Task: estimate the HISS + transition-state theory with a kT/h prefactor result for a Si dangling bond (backed by three Si) near the interface of SiO2 on Si0.75Ge0.25(001) strained to Si (0.8 Å into the Si0.75Ge0.25 from interface 2, total charge +1, reaction: Si-H + H on an anion → bare Si + H2) (remark: one path at one site in one model; the H2 is bound to the site; the same calculation in HSE06 missed its lab check).
Answer: log10 of the zero-point-corrected reverse rate per second (at 125 °C) 8.8 and log10 of the zero-point-corrected reverse rate per second (at 400 °C) 10.7

Task: estimate the RPBE ΔSCF on r2SCAN+rVV10 geometries result for a surface Cu atom (bonded to 9 Cu, and to Ga of the adsorbate; level with the adsorbate-free surface's top heavy atom; one of 3 alike) beside intact adsorbed GaEt3 on clean Cu(111) (adsorbed at an areal density of 1.14/nm²) (remark: its lab check passed, but had no case like this).
Answer: core-level Cu 2p3/2 binding energy (from the Fermi level, calibrated to one measured line) 932.64 eV and core-level Cu 2p3/2 binding-energy shift (relative to the substrate's own line) -0.17 eV

Task: estimate the r2SCAN+rVV10 result for the reaction [C5H7O2]* + HfCp2Me2 → Me* + [C5H7O2]Hf(C5H5)2Me* (HfCp2Me2 = bis(cyclopentadienyl)dimethylhafnium) at a full inhibitor layer of acetylacetone (enol) (bound by Hacac + OH* → C5H7O2* + H2O; 3.3 per nm²), less one molecule per cell, on amorphous HfO2 with 6.7×10¹⁴ OH/cm² (A = 1.19 nm² per cell) (remark: an unconfirmed saddle; one patch of a glass that a learned potential made).
Answer: Bader charge of the reacting O atom at the transition state -1.29 e and Bader charge of the reacting C atom at the transition state -0.57 e

Task: estimate the ωB97X-D3(BJ) result for gaseous Sn(CH2SiMe3)Cl3⁻ (doublet, anion of: trichloro(trimethylsilylmethyl)tin).
Answer: zero-point energy 3.846 eV

Task: estimate the PBEsol result for Mg-substituted polar orthorhombic ZrO2 with Mg on 3.12% of cation sites and 1.56% of the O sites vacant to compensate it (film orientation (001), biaxial strain -1%, one Zr31MgO63 SQS, switching path: uniform, polar ↔ spacer layer swap) (remark: the same calculation in r2SCAN+rVV10 missed its lab check; real films switch at far lower fields).
Answer: intrinsic coercive field from the path's steepest slope (forward) 8.5 MV/cm and intrinsic coercive field from the path's steepest slope (backward) 6.5 MV/cm

Task: estimate the r2SCAN+rVV10 result for a 5-layer stack of BN in Ab Bc Ca Ab Ba stacking (atomic planes listed from the bottom, A/B/C for anions and a/b/c for cations).
Answer: spacing between the facing atomic planes of layers 1 and 2 (from the bottom) 3.277 Å, spacing between the facing atomic planes of layers 2 and 3 (from the bottom) 3.264 Å, spacing between the facing atomic planes of layers 3 and 4 (from the bottom) 3.265 Å and spacing between the facing atomic planes of layers 4 and 5 (from the bottom) 3.289 Å

Q: What does PBE0-D3(BJ) give for the gas-phase reaction Nb(CH3)3Cl2 → Nb(CH3)3Cl + Cl (remark: not checked against measurements)?
A: The reaction enthalpy at 298 K is 370.7 kJ/mol and the reaction entropy at 298 K and 1 bar is 164 J/(mol K).

Task: estimate the r2SCAN result for the hcp Ru(0001) / 3 atomic planes of N-terminated rock-salt TiN(111) / CsCl-type RuAl(110) junction (listed from the bottom up, matched at 12:10:6 surface cells, strained by up to 3.8%, each crystal's close-packed rows turned from the last one's by 27° then 21°) (remark: an idealized interface).
Answer: net Bader charge per area of the lower Ru 5.7 e/nm², net Bader charge per area of the TiN -14.2 e/nm² and net Bader charge per area of the upper RuAl 8.5 e/nm²

Q: What does HSE06 on r2SCAN geometries give for a Ga atom (bonded to 5 O; 3.70 Å from the defect) at an O vacancy holding two H (charge 0; as two H on metals; the missing O was bonded to 1 Ga and 3 Zn; nearest metals Ga at 1.8 Å, Zn at 2.0 Å, Zn at 2.2 Å, Zn at 2.2 Å and Ga at 3.0 Å) in amorphous In-Ga-Zn oxide (In:Ga:Zn = 1:3:2) (remark: such values missed their lab check; a learned potential made the glass)?
A: The quadrupole coupling C_Q of ⁷¹Ga is 32.1 MHz.

Task: estimate the r2SCAN-D4//ωB97X-D3(BJ) result for the gas-phase dissociative ionization e⁻ + GeMe3(CH2Ph) → GeMe2(CH2Ph) + CH3⁺ + 2 e⁻ (remark: not checked against measurements).
Answer: thermochemical threshold energy at 0 K 13.28 eV

Task: estimate the rev-vdW-DF2//r2SCAN+rVV10 result for the etch reaction CoCl2(s) + H(Me2amd)(g) → CoCl(Me2amd)(g) + HCl(g) (Me2amd = N,N'-dimethylacetamidinate) of bulk CoCl2 (R-3m) (remark: only r2SCAN+rVV10 has a lab check's verdict).
Answer: overall reaction energy per atom removed 1.96 eV

Q: What does B2GP-PLYP-D3(BJ)//ωB97X-D3(BJ) give for the gas-phase ion-pair formation e⁻ + Mo(NtBu)F2 → Mo(NtBu)F⁺ + F⁻ + e⁻ (remark: not checked against measurements; spin-contaminated)?
A: The thermochemical threshold energy at 0 K is 9.47 eV.

Task: estimate the PBEsol + Boltzmann transport with a constant mean free path result for TlCu2Se2 (I4/mmm) (at the r2SCAN equilibrium geometry) (remark: the same calculation in r2SCAN missed its lab check; so anisotropic that a polycrystal's value can lie far from the mean).
Answer: ordinary weak-field Hall coefficient at 295 K (negative if electron-like) (field along a) 2.00 ×10⁻¹⁰ m³/C, ordinary weak-field Hall coefficient at 295 K (negative if electron-like) (field along c) 3.62 ×10⁻¹⁰ m³/C and ordinary weak-field Hall coefficient at 295 K (negative if electron-like) (averaged over directions) 2.54 ×10⁻¹⁰ m³/C

Q: What does PBE0-D3(BJ) give for gaseous [Y(NEt2)3]2?
A: The shortest Y-N distance (centre to ligand) is 2.161 Å, the longest Y-N distance (centre to ligand) is 2.395 Å, the intrinsic atomic orbital charge on the central Y is 1.20 e, the Bader charge on the central Y is 2.10 e and the distance between the two central atoms is 3.534 Å.

Task: estimate the PBE0-D3(BJ) result for the gas-phase reaction Hf(NMe2)4(NH3) → Hf(NMe2)4 + NH3 (remark: not checked against measurements).
Answer: bond dissociation enthalpy at 298 K 40.5 kJ/mol and reaction entropy at 298 K and 1 bar 147 J/(mol K)

Q: What does ωB97X-D3(BJ) give for gaseous Sr(allyl)2 (name: bis(allyl)strontium)?
A: The Hirshfeld charge on the Sr atom is 0.75 e and the Hirshfeld charge on each allyl ligand is -0.37 e.